{"compound": "the gas-phase dissociation AlMe(OH)2⁺ → Al(OH)2 + CH3⁺", "method": "ωB97M-V//ωB97X-D3(BJ)", "remark": "not checked against measurements", "dissociation energy at 0 K [eV]": 3.68}
{"compound": "the gas-phase dissociation VF⁻ → V + F⁻", "method": "ωB97M-V//ωB97X-D3(BJ)", "remark": "not checked against measurements; a ground state's spin is unsure", "dissociation energy at 0 K [eV]": 3.15}
{"compound": "removal of one neutral hydrogen atom from ZnH(SH)⁺ in vacuum to leave Zn(SH)⁺", "method": "ωB97M-V//ωB97X-D3(BJ)", "remark": "not checked against measurements", "dissociation energy at 0 K [eV]": 1.91}
{"compound": "gas-phase dissociation Ga(allyl)⁻ (rearranged) → Ga + allyl⁻", "method": "ωB97M-V//ωB97X-D3(BJ)", "remark": "not checked against measurements; more diffuse functions might bind the anion more; the ion is at best metastable", "dissociation energy at 0 K [eV]": 1.70}
{"compound": "gas-phase dissociation ZrH(NHMe)3⁺ → ZrH(NHMe)2 + NHMe⁺ (rearranged)", "method": "ωB97M-V//ωB97X-D3(BJ)", "remark": "not checked against measurements", "dissociation energy at 0 K [eV]": 2.29}
{"compound": "dissociation of gaseous Sn(NCO)₄⁻ into Sn(NCO)₃⁻ and NCO", "method": "ωB97M-V//ωB97X-D3(BJ)", "remark": "not checked against measurements", "dissociation energy at 0 K [eV]": 1.73}
{"compound": "dissociation of gaseous SnCl₃(OCH₂CF₃)⁺ into SnCl₂(OCH₂CF₃) and Cl⁺", "method": "ωB97M-V//ωB97X-D3(BJ)", "remark": "not checked against measurements", "dissociation energy at 0 K [eV]": 6.06}
{"compound": "gas-phase dissociation ZnMe(OMe)⁻ → Zn(OMe)⁻ + CH3", "method": "ωB97M-V//ωB97X-D3(BJ)", "remark": "not checked against measurements; the ion is at best metastable", "dissociation energy at 0 K [eV]": 1.39}